Calculations on a defect pair of an Al atom occupying a Mg lattice site and a N atom occupying an O lattice site (AlMg–NO) in periclase (magnesium monoxide) (charge +1, spin 1/2, about C2v symmetry, nucleus: Al with 5 O at 1.95 to 1.99 Å and 1 N at 1.98 Å, part of the defect, 1.98 Å from the atom with the most spin) with DD-PBE0 on HSE06 geometries yield a ²⁷Al quadrupolar coupling constant of -5.65 MHz and a spin density integrated over the atom's Voronoi cell of -0.005 electrons.